{"formula": "orthorhombic ThWB₄", "sg": "Cmmm", "xc": "r2SCAN meta-GGA", "2p-projected electron count per B site in the occupied bands": 2.4, "mean energy of the filled boron 2p states measured from the Fermi level [eV]": -4.64}
{"formula": "orthorhombic ZrFeAl₄", "sg": "Pmma", "xc": "r2SCAN meta-GGA", "shortest Fe–Al bond length [Å]": 2.30, "shortest Zr–Fe bond length [Å]": 2.64}
{"formula": "tetragonal Mg₄IrGa", "sg": "I4/mcm", "xc": "r2SCAN meta-GGA", "atomic volume [Å3/atom]": 19.2}
{"formula": "tetragonal Ca₁₁Si₄O₁₈S", "sg": "I4/mmm", "xc": "r2SCAN shifted to the HSE06 gap", "refractive index perpendicular to the c axis at 589 nm": 1.77, "n_c(589 nm)": 1.78, "experiment": "Ca11Si4O18S (jasmundite, I-4m2): refractive index = 1.715 (at 589 nm, in the basal plane), refractive index = 1.728 (at 589 nm, along c)"}
{"formula": "monoclinic Ba₃Ge₂Si₂", "sg": "C2/m", "xc": "r2SCAN meta-GGA", "density of states at the Fermi energy [per eV per atom]": 0.32}
{"formula": "SnTaV3O12", "sg": "R3c", "xc": "r2SCAN meta-GGA", "rate of change of the band gap with pressure [meV/GPa]": 10.6, "calculated derivative of the band gap with respect to ln V [eV]": -0.65, "calculated change in the smallest direct energy gap per unit volumetric strain [eV]": -1.98, "inverse volume compressibility [GPa]": 61.2}
{"formula": "TlPbPuBr6", "sg": "P-31c", "xc": "HSE06 hybrid DFT", "calculated band-gap energy [eV]": 3.16}
{"formula": "rhombohedral CaVO₂", "sg": "R3̄m", "xc": "HSE06 hybrid DFT", "max. abs. magnetic moment per V atom (within atomic spheres) [Bohr magnetons]": 2.22}
{"formula": "Ti3MoAs4", "sg": "P-3m1", "xc": "r2SCAN meta-GGA", "3d-projected electron count per Ti site in the occupied bands": 2.9, "mean energy of the filled titanium 3d states measured from the Fermi level [eV]": -2.34, "4d-projected electron count per Mo site in the occupied bands": 5.3, "mean energy of the filled molybdenum 4d states measured from the Fermi level [eV]": -2.83, "4s-projected electron count per As site in the occupied bands": 1.6, "mean energy of the filled arsenic 4s states measured from the Fermi level [eV]": -11.69}
{"formula": "Ba2PdAmO6", "sg": "Fm-3m", "xc": "HSE06 hybrid DFT", "calculated smallest direct gap [eV]": 1.23}
{"formula": "Cs2Mn(SO4)2·6H2O", "sg": "P21/c", "xc": "r2SCAN+U", "electron effective mass in a direction tilted 4 degrees from the c axis [m_0]": 0.49, "electron eff. mass (4° off the (100) normal) [m_0]": 0.51, "electron effective mass along b [m_0]": 0.52}
{"formula": "orthorhombic CuZn₃", "sg": "Cmcm", "xc": "r2SCAN meta-GGA", "atomic volume [Å3/atom]": 13.2}
{"formula": "rhombohedral FrK₂Cu₃P₂", "sg": "R3̄m", "xc": "r2SCAN+rVV10", "formation energy per atom [eV/atom]": -0.40}
{"formula": "CaY2Ag6", "sg": "P6/mmm", "xc": "r2SCAN meta-GGA", "G-modulus [GPa]": 18.1, "elastic modulus (E) [GPa]": 49.6, "Poisson's ratio σ": 0.37, "theoretical density [g/cm3]": 7.13, "inverse volume compressibility [GPa]": 59.9, "universal anisotropy factor A_U": 0.83}
{"formula": "YPd6Cu", "sg": "P4/mmm", "xc": "r2SCAN meta-GGA", "K_0 [GPa]": 153}
{"formula": "tetragonal CuInGa₅", "sg": "P4/mmm", "xc": "r2SCAN meta-GGA", "imaginary part of the interband dielectric function at 0.5 eV": 131, "imaginary part of the interband dielectric function at 0.75 eV": 122, "imaginary part of the interband dielectric function at 1 eV": 80, "imaginary part of the interband dielectric function at 1.25 eV": 49, "imaginary part of the interband dielectric function at 1.5 eV": 34, "imaginary part of the interband dielectric function at 2 eV": 25}